{"formula": "MoIrPt7", "sg": "Fmm2", "xc": "DFT (r2SCAN)", "D_calc [g/cm^3]": 20.15, "decomposition energy (negative if stable) [meV per atom]": 13, "atomization energy per atom [eV/atom]": 6.01, "DOS at EF [per eV per atom]": 1.00}
{"formula": "Ta5Fe8Al3Sb2", "sg": "R3m", "case": "ISPIN = 1", "xc": "DFT (r2SCAN)", "D_calc [g/cm^3]": 10.92, "atomization energy per atom [eV/atom]": 5.36}
{"formula": "NaSr2Si2PN6", "sg": "P21/c", "xc": "DFT (r2SCAN)", "D_calc [g/cm^3]": 3.86, "atomization energy per atom [eV/atom]": 5.00}
{"formula": "BaZn4S5", "sg": "P2_13", "xc": "r²SCAN+rVV10", "D_calc [g/cm^3]": 4.26, "decomposition energy (negative if stable) [meV per atom]": 118, "atomization energy per atom [eV/atom]": 3.59}
{"formula": "LiCdBO3", "sg": "P-6", "xc": "DFT (r2SCAN)", "D_calc [g/cm^3]": 4.56, "decomposition energy (negative if stable) [meV per atom]": -25, "atomization energy per atom [eV/atom]": 5.02, "measured": "density 4.5 g/cm³ (hexagonal, single crystal)"}
{"formula": "BaB2O4", "sg": "R-3", "xc": "r²SCAN+rVV10", "D_calc [g/cm^3]": 3.80, "decomposition energy (negative if stable) [meV per atom]": 28, "atomization energy per atom [eV/atom]": 6.67, "measured": "BaB2O4 (β, R3c): density 3.849 g/cm³"}
{"formula": "CaSF", "sg": "Cmce", "xc": "DFT (r2SCAN)", "D_calc [g/cm^3]": 2.94, "decomposition energy (negative if stable) [meV per atom]": 52, "atomization energy per atom [eV/atom]": 4.85}
{"formula": "HfRe", "sg": "Pm-3m", "xc": "DFT (r2SCAN)", "D_calc [g/cm^3]": 17.45, "decomposition energy (negative if stable) [meV per atom]": 20, "atomization energy per atom [eV/atom]": 7.29, "DOS at EF [per eV per atom]": 0.66}
{"formula": "Mg5In2Ga4O8(PO4)4", "sg": "C2/m", "xc": "DFT (r2SCAN)", "D_calc [g/cm^3]": 4.58, "decomposition energy (negative if stable) [meV per atom]": 38, "atomization energy per atom [eV/atom]": 5.20}
{"formula": "Al12O17", "sg": "P63/mmc", "xc": "DFT (r2SCAN)", "D_calc [g/cm^3]": 3.20, "decomposition energy (negative if stable) [meV per atom]": 128, "atomization energy per atom [eV/atom]": 6.26}
{"formula": "Fe2AlB2 MAB phase", "xc": "DFT (r2SCAN)", "D_calc [g/cm^3]": 5.88, "decomposition energy (negative if stable) [meV per atom]": 5, "atomization energy per atom [eV/atom]": 5.37, "DOS at EF [per eV per atom]": 0.13}
{"formula": "Hf3SnO8", "sg": "C2/c", "xc": "DFT (r2SCAN)", "D_calc [g/cm^3]": 8.92, "atomization energy per atom [eV/atom]": 7.06}
{"formula": "NiPtO3", "sg": "P2_1/c", "xc": "r²SCAN+U", "D_calc [g/cm^3]": 9.88, "decomposition energy (negative if stable) [meV per atom]": 33}
{"formula": "VWO5", "sg": "P4/n", "xc": "r²SCAN+U+rVV10", "D_calc [g/cm^3]": 5.80, "decomposition energy (negative if stable) [meV per atom]": 57}
{"formula": "LiAlTe2", "sg": "P-4m2", "xc": "r²SCAN+rVV10", "D_calc [g/cm^3]": 4.09, "atomization energy per atom [eV/atom]": 3.39}
{"formula": "Au2CrAl", "sg": "I4/mmm", "xc": "DFT (r2SCAN)", "D_calc [g/cm^3]": 12.12, "atomization energy per atom [eV/atom]": 3.73, "DOS at EF [per eV per atom]": 0.274}
{"formula": "Ba8Ge19WSi12O72", "sg": "Pm", "xc": "DFT (r2SCAN)", "D_calc [g/cm^3]": 4.53, "decomposition energy (negative if stable) [meV per atom]": 38, "atomization energy per atom [eV/atom]": 5.63}
{"formula": "Sc6Ta2C7", "sg": "C2/m", "xc": "DFT (r2SCAN)", "D_calc [g/cm^3]": 6.14, "decomposition energy (negative if stable) [meV per atom]": 34, "atomization energy per atom [eV/atom]": 6.93, "DOS at EF [per eV per atom]": 0.29}
{"formula": "ordered K0.5Li0.5BaB6Se", "sg": "C222_1", "xc": "DFT (r2SCAN)", "D_calc [g/cm^3]": 3.98, "atomization energy per atom [eV/atom]": 5.43}
{"formula": "BaCd3S4", "sg": "P3_121", "xc": "r²SCAN+rVV10", "D_calc [g/cm^3]": 4.67, "decomposition energy (negative if stable) [meV per atom]": 54, "atomization energy per atom [eV/atom]": 3.46}
{"formula": "Ta3MoS8", "sg": "Ama2", "xc": "r²SCAN+rVV10", "D_calc [g/cm^3]": 6.37, "decomposition energy (negative if stable) [meV per atom]": 28, "atomization energy per atom [eV/atom]": 5.76, "DOS at EF [per eV per atom]": 0.22}
{"formula": "Nb9C6Sb2", "sg": "P-31m", "xc": "DFT (r2SCAN)", "D_calc [g/cm^3]": 7.60, "decomposition energy (negative if stable) [meV per atom]": 160, "atomization energy per atom [eV/atom]": 6.86, "DOS at EF [per eV per atom]": 0.64}
{"formula": "Zn16Sn15O45(SeO3)", "sg": "R3", "xc": "r²SCANh", "D_calc [g/cm^3]": 6.84}
{"formula": "Al3UMo4O20", "sg": "P-1", "xc": "r²SCAN+U", "D_calc [g/cm^3]": 4.04, "decomposition energy (negative if stable) [meV per atom]": 114}